DFT results

| Formula | Space group | Case | Functional | Remark | Result |
|---|---|---|---|---|---|
| amorphous Ga-Zn-O with Ga:Zn = 5:1 | - | Zn atom (bonded to 4 O; to 5 O without the defect; 2.26 Å from the defect) at an O vacancy (charge 0; the missing O was bonded to 2 Ga and 1 Zn; nearest metals Ga at 1.6 Å, Ga at 1.6 Å, Zn at 2.3 Å, Ga at 2.9 Å and Ga at 3.2 Å) | DFT-r2SCAN | not checked against measurements; a learned potential made the glass; with the core hole its sign may differ | initial-state chemical shift of the Zn 1s binding energy from its mean in the defect-free film 0.38 eV; initial-state Zn 1s core-level binding energy shift relative to the same atom in the defect-free structure 0.60 eV |
| the reaction CH3CH(CH3)CH3* → CH3CH(CH2)CH3* + H* on Al-terminated Ni2Al3(10-11) | - | - | harmonic transition-state theory on optB88-vdW//rev-vdW-DF2 | the same calculation in rev-vdW-DF2 missed its lab check on barriers | log10 of the rate constant of the forward reaction in s⁻¹ at 200 °C 0.5; log10 of the rate constant of the forward reaction in s⁻¹ at 300 °C 2.5; log10 of the rate constant of the forward reaction in s⁻¹ at 400 °C 3.9; log10 of the backward rate constant in site⁻¹ s⁻¹ at 300 °C and unit coverages -1.5; reactive sticking coefficient at 300 °C (log10) -8.7 |
| Ge(110):H (1 H per top Ge) | - | etch step (*Ge)(*GeH)GeF2 + HF(g) + HF(g) → (*Ge)GeF3 + *GeH2 + HF(g) (HF breaking the Ge-Ge chain bond, with a second HF as the proton's relay; once the site has reacted with 1 HF), 1.36 nm² cell | transition-state theory on HSE06-D3(BJ)//r2SCAN+rVV10 | r2SCAN+rVV10 missed its lab check on barriers | log₁₀[k(25 °C)/s⁻¹] for reaction from the adsorbed complex -21.1; log₁₀[k(250 °C)/s⁻¹] for reaction from the adsorbed complex -7.0; log₁₀[k(600 °C)/s⁻¹] for reaction from the adsorbed complex 0.5 |
| 4H-SiC:Cd (P63mc, [Cd] = 1.3×10²¹ cm⁻³, 2.78% of C sites) | - | periodic array of neutral dopants, site beside 4 Si (hexagonal), at the undoped r2SCAN lattice, site symmetry 3m, no spin-orbit coupling | LAK on r2SCAN geometries | not checked against measurements; another form is close in energy, and other methods may prefer it | theoretical mean energy of the third-lowest minority-spin impurity band in the gap (above the valence band edge) 2.58 eV; theoretical bottom of the third-lowest minority-spin impurity band in the gap (above the valence band edge) 2.23 eV; theoretical top of the third-lowest minority-spin impurity band in the gap (above the valence band edge) 2.83 eV; filling of the third-lowest minority-spin impurity band in the gap 10 %; share on Cd of the third-lowest minority-spin impurity band in the gap 27 %; share on Cd's neighbors of the third-lowest minority-spin impurity band in the gap 29 % |
| dissociation of adsorbed HCOOH into adsorbed COOH and H on the Ir(211) surface precovered with 1.6 MeCp ligands per nm² | - | 1.82 nm² cell | harmonic transition-state theory on rev-vdW-DF2 | this method missed its lab check on clean surfaces' barriers | log10 of the rate constant of the forward reaction in s⁻¹ at 200 °C 11.5; log10 of the rate constant of the forward reaction in s⁻¹ at 300 °C 11.7; log10 of the rate constant of the forward reaction in s⁻¹ at 400 °C 11.8; log10 of the backward rate constant in site⁻¹ s⁻¹ at 300 °C and unit coverages 2.1 |
| CHCHCHCHC* → CCHCHCHC* + H* on Pt(111) | - | - | harmonic transition-state theory on r2SCAN+rVV10//rev-vdW-DF2 | the same calculation in rev-vdW-DF2 missed its lab check on barriers | log10 of the rate constant of the forward reaction in s⁻¹ at 200 °C 8.8; log10 of the rate constant of the forward reaction in s⁻¹ at 300 °C 9.7; log10 of the rate constant of the forward reaction in s⁻¹ at 400 °C 10.3; log10 of the backward rate constant in site⁻¹ s⁻¹ at 300 °C and unit coverages 6.4 |
| initially bare diamond(100), with symmetric dimers (2×1), after adsorbing 4.0 Cl per nm² | - | reaction HCl(g) → Cl(surface) + 1/2 H2(g), 1.01 nm² cell | r2SCAN+rVV10 | this method missed its lab check on metals; r2SCAN+rVV10's magnetism here may be an artefact | mean ΔE_rxn from zero up to this coverage -1.32 eV |
| the aqueous cleavage of the Si-Sb bond of SiF3-SbH2 (a cluster model of antimony-doped silicon) by water | - | 3 further explicit waters, in pure water, associative path | ωB97M-V/SMD//B3LYP-D4 | this method missed its lab check | Gibbs free energy of activation ΔG‡ at 25 °C for the greatest climb from the reactants or any previously reached minimum 57.6 kJ/mol; log10(k_Eyring/s⁻¹) per bond at 25 °C in pure water 2.7 |
| o-HfO2 | Pca2_1, orthorhombic | complex formed by Hf-site Ti and Hf-site Zr (Ti_Hf–Zr_Hf), charge -1, spin 1/2, about C1 symmetry, nucleus: Ti with 7 O at 2.03 to 2.39 Å, part of the defect and with the most spin | PBEsol on HSE06 geometries | not checked against measurements; the electron may be partly the host's own | e²qQ/h of ⁴⁷Ti 50.8 MHz |
| dimerized Si0.5Ge0.5(100)-(2×1) with all dimer atoms singly capped by chlorine | - | etch step (*Si)SiCl3 + *Ge-Cl → *Si-*Ge + SiCl4(g), where the two that stay were already bonded before the step (SiCl4 leaving, with a neighbour's Cl; once the site has reacted with 2 Cl2), at the Si that starts bonded to Cl at 2.05, Cl at 2.05, Cl at 2.06 and Si at 2.46 Å, whose 2.46 Å bond breaks, 1.22 nm² cell | r2SCAN+rVV10 | includes the strain of a crowded layer; its k-points omit Γ, so the gap may be too wide; may include the relief of strain in an etched pit; one random arrangement of the alloy | vacuum-referenced energy of the slab's highest occupied state after reaction and desorption of any volatile product -6.28 eV; slab LUMO energy vs. vacuum after reaction, with any gas-phase product removed -4.99 eV |
| a-SiO2 terminated by OH at an areal density of 4.1 nm⁻² | - | band of the umbrella of CH3 bonded to C (one mode per cell) at the reacting site after the step O-H* + O-Si(nPr)Cl2* → (O)2Si(nPr)Cl* + HCl (earlier: Si(nPr)Cl3 binds at O-H and loses Cl as HCl), 1.5 nm² cell | rev-vdW-DF2 | such values missed their lab check in r2SCAN+rVV10; one small patch, and a learned potential made the glass; the product may have lower forms | wave number (harmonic) 1362 cm-1 |
| amorphous In2O3 | - | nearest metal to an H on metal at an O vacancy holding two H (charge +2) | LAK on r2SCAN geometries | such values missed their lab check, which had only other elements; a learned potential made the glass | ¹¹⁵In NMR quadrupolar coupling magnitude abs(C_Q), averaged over 7 In sites 243 MHz; ¹¹⁵In C_Q magnitude (min. of 7 In sites) 82 MHz; unsigned quadrupolar coupling C_Q of the ¹¹⁵In nucleus, greatest value among 7 sites where the species is In 359 MHz; site-to-site variation in the absolute ¹¹⁵In quadrupole coupling constant C_Q (1σ, 7 indium sites) 101 MHz |
| amorphous Zr2Al2O7 | - | one H2 molecule, at one cell's lowest site, centred 2.57 Å from the nearest atom of the undisturbed glass, closest contact H to O 2.24 Å | rev-vdW-DF2 on r2SCAN+rVV10 geometries | not checked against measurements; a learned potential made the glass; for the intact gas, which may also react with the glass | E_sol (vs. free gas, < 0 if bound) 0.10 eV |
| single gold atom on the (110) face of rhodium | - | - | transition-state theory on PBEsol | the same calculation in r2SCAN+rVV10 missed its lab check on barriers; the prefactor is assumed, and may be tenfold off | single-path rate of place exchange between adatom and surface atom at 25 °C 1.1e-06 s⁻¹; single-path rate of place exchange between adatom and surface atom at 100 °C 0.0049 s⁻¹; single-path rate of place exchange between adatom and surface atom at 250 °C 73 s⁻¹; single-path rate of place exchange between adatom and surface atom at 400 °C 15000 s⁻¹ |
| amorphous In-Ga-O with In:Ga = 1:2 | - | Ga atom (bonded to 4 O; 2.63 Å from the defect) at an O vacancy (charge 0; the missing O was bonded to 3 Ga; nearest metals Ga at 1.5 Å, Ga at 1.6 Å, Ga at 2.6 Å, In at 3.1 Å and Ga at 3.4 Å) | LAK on r2SCAN geometries | such values missed their lab check; a learned potential made the glass | nuclear quadrupole coupling constant C_Q of ⁷¹Ga 16.7 MHz |
| θ-Al2O3 | - | Al-site Mg (Mg_Al), on the Al site with 6 O neighbours at a mean 1.93 Å, net spin 1 μB at charge 0 and 0 μB at charge -1 | DFT-r2SCAN | depends on the cell's size | generalised configuration coordinate offset ΔQ between the 0 and -1 charge states 0.31 amu^½ Å; largest atomic displacement between the 0 and -1 charge states 0.02 Å |
| wurtzite GaN | P63mc | B on Ga's site next to Mn on Ga's site, charge -1, spin 5/2, about C1 symmetry, nucleus: Ga with 4 N at 1.90 to 1.96 Å, 3.24 Å from the atom with the most spin | r2SCAN on HSE06 geometries | - | ⁶⁹Ga quadrupole coupling constant -12.4 MHz; site spin magnetisation (Voronoi-cell integration) 0.010 electrons |
| (2×2)-O_hcp/Ru(0001) at θ_O = 0.25 | - | I atom (bonded to Si, and to Ru of the surface; one of 3 alike) of intact adsorbed SiI4, coverage 0.99 per nm² | r2SCAN ΔSCF on r2SCAN+rVV10 geometries | not checked against measurements; at best metastable, as a reacted form is lower | I 3d5/2 BE shift (after adding the work function of the surface without adsorbates, reference: I attached to Si in SiI4 vapor) -1.61 eV; I 3d5/2 BE shift, initial-state part (adsorbate-free surface WF added, reference: I bonded to Si in gas-phase SiI4) 0.90 eV; I 3d5/2 BE shift due to final-state effects, referenced to I bound to Si in SiI4 vapor (WF of the adsorbate-free surface added to the BE) -2.51 eV |
| tetragonal (P42/nmc) Hf0.5Zr0.5O2:La with La at a cation-site fraction of 12.5% and compensating V_O at an O-site fraction of 3.12% | - | clamped to the polar phase's (111) plane at +2% biaxial strain, in its own lowest orientation, one quasi-random Hf14Zr14La4O62 cell | DFT (LDA) | not checked against measurements; the tetragonal cell is distorted, and is tetragonal only on average | pseudocubic lattice parameter b_pc, with a_pc ≤ b_pc ≤ c_pc 5.153 Å |
| substitutionally I-doped w-CdSe (P6₃mc), I_Se at 2.78% site fraction of the Se sublattice, 4.9×10²⁰ cm⁻³ | - | periodic array of neutral dopants, at the undoped r2SCAN+rVV10 lattice, no spin-orbit coupling | LAK on r2SCAN geometries | not checked against measurements | free electrons per dopant 1 |
| reaction H2* → 2 H* on Si-terminated MnP-type RhSi(011) (axes b < a < c) precovered with 15.2 H per nm² | - | 1.58 nm² cell | harmonic transition-state theory on rev-vdW-DF2 | this method missed its lab check on clean surfaces' barriers; any barrier to entering the layer is left out | log10 of the reactive sticking coefficient at 300 °C, neglecting site blocking by the layer -4.0 |
| 3C-SiC | F-43m, cubic | Si-site Sc (Sc_Si), 3C polytype, charge 0, spin 1/2, about C3v symmetry, nucleus: C with 4 Si at 1.88 to 1.89 Å, 2.82 Å from the atom with the most spin, mean of 3 alike | DD-PBE0 on HSE06 geometries | - | carbon-13 contact hyperfine coupling 10.1 MHz; b(¹³C) (where A∥ = a + 2b) 6.78 MHz; site spin magnetisation (Voronoi-cell integration) 0.060 electrons |
| outward C diffusion at Al-terminated θ-CuAl2(001) | - | 1.4 C atoms/nm², from its most stable site 2.15 to 5 Å deep to that up to 2.15 Å deep | r2SCAN+rVV10 + harmonic transition-state theory on rescaled rev-vdW-DF2 geometries and vibrations | not checked against measurements | decadic logarithm of the 200 °C rate coefficient in s⁻¹ 6.0; decadic logarithm of the 300 °C rate coefficient in s⁻¹ 7.2; decadic logarithm of the 400 °C rate coefficient in s⁻¹ 8.1 |
| pristine Pd(111) | - | C atom (in C3H9Si; bonded to 3 H and Si; one of 3 alike) of reacted SiHMe3 (split into C3H9Si (on Pd) and H (on Pd)), coverage 0.95 per nm² | r2SCAN+rVV10 | other products may be lower | C-H bond length (min) 1.09 Å; largest bond length d(C–H) 1.10 Å; r(C-Si) 1.88 Å; height above the topmost non-hydrogen atom of the adsorbate-free surface 3.0 Å |
| the aqueous equilibrium [Pb(C3H4N2)(H2O)3]²⁺ + C3H4N2 ⇌ [Pb(C3H4N2)2(H2O)2]²⁺ + H2O | - | ligand, in any protonation state: imidazole | PBE0-D3(BJ)/SMD//B3LYP-D4 with 12 explicit outer waters | the same calculation in ωB97M-V/SMD missed its lab check; the method's mean absolute error on like measurements is 3.3 log units | log10 of the association constant at 25 °C 0.7 |
| BN | F-43m | Fe on B's site, net spin 4 μB at charge +1 and 5 μB at charge 0, in a metastable form at charge +1 | HISS | a lower electronic state was found; such values missed their lab check | vertical emission energy for recombination of a conduction band electron with the defect in charge state +1 5.64 eV; vertical photoionization energy for electron emission from charge state 0 6.55 eV; vertical optical emission energy, defect to valence band, charge 0 before capture 0.10 eV; vertical optical ionization energy, hole to the valence band, initial charge state +1 1.01 eV |
| AlN(10-10), with one NH2 on each top Al and one H on each top N | - | reaction N-H* + N-Ga(NH2)2* → (N)2Ga(NH2)* + NH3 (condensation; following N-H* + GaMe3 → N-GaMe2* + CH4 and then N-GaMe2* + NH3 → N-GaMe(NH2)* + CH4 and then N-GaMe(NH2)* + NH3 → N-Ga(NH2)2* + CH4; the grafted Ga is bonded to one N and one NH2 of the surface), 0.93 nm² cell | transition-state theory on HSE06-D3(BJ)//r2SCAN+rVV10 | not checked against measurements; the products lie above the transition state | lg(k/s⁻¹) at 100 °C 2.3; lg(k/s⁻¹) at 200 °C 4.5; lg(k/s⁻¹) at 300 °C 5.9; lg(k/s⁻¹) at 400 °C 6.8 |
| gaseous La(NH2)(NMe2) | - | name: amido(dimethylamido)lanthanum | ωB97M-V//ωB97X-D3(BJ) | not checked against measurements | adiabatic electron affinity (EA_a) 0.62 eV |
| low-density amorphous structure of InGaZnO4 at 5.24 grams per cubic centimetre | - | hydroxyl's H at interstitial H (charge +1) | HSE06 on r2SCAN geometries | such values missed their lab check, which had only other elements; a learned potential made the glass; some sites aren't minima in HSE06; some sites include a lasting rearrangement of the glass | avg. absolute ²H QCC (C_Q, 5 sites, attached O bonded to 1 In + 1 Ga) 0.276 MHz; size of the quadrupole coupling C_Q of ²H, mean over the 3 sites where its O is bonded to 3 Zn 0.271 MHz |
| regular Si-N bond near the interface of nitrided SiO2 on the polar faces of 4H-SiC | - | 1.2 Å into the 4H-SiC from interface 2, the C face, (000-1), of 4H-SiC against nitrided SiO2, total charge 0, reaction: among the atoms of Si-N + H2O, a step that breaks O-H and forms N-H and Si-O | r2SCAN + transition-state theory with a kT/h prefactor | one path at one site in one model; a more direct path may be much lower; not checked against measurements | log10 of the ZPE-corrected forward rate constant in s⁻¹ at 125 °C 9.1; log10 of the ZPE-corrected forward rate constant in s⁻¹ at 400 °C 10.9; log10(k_rev/s⁻¹) with zero-point energy correction at 125 °C 10.8; log10(k_rev/s⁻¹) with zero-point energy correction at 400 °C 11.9 |
| zircon-type ZrSiO4 | - | Si-site W (W_Si) | r2SCAN with HSE06 band edges | a further charge may be stable | max. stable charge state q 2 e |
| bond cleavage in SiH2I2* giving SiH2I* + I* on Si-terminated C54-TiSi2(111) after preadsorption of 15.4 F atoms nm⁻² | - | 1.36 nm² cell | harmonic transition-state theory on r2SCAN+rVV10//rev-vdW-DF2 | the same calculation in rev-vdW-DF2 missed its lab check on clean surfaces' barriers; the surface itself rearranges; the layer rearranges into a lower form than its reference; the layer has a lower arrangement that the search missed; counts from the reactant's rearranged layer; the top may be too high, as its layer is in a higher form than the reactant's; may include a further rebuilding of the surface | log10 of the rate constant of the forward reaction in s⁻¹ at 200 °C -16.3; log10 of the rate constant of the forward reaction in s⁻¹ at 300 °C -11.4; log10 of the rate constant of the forward reaction in s⁻¹ at 400 °C -7.9 |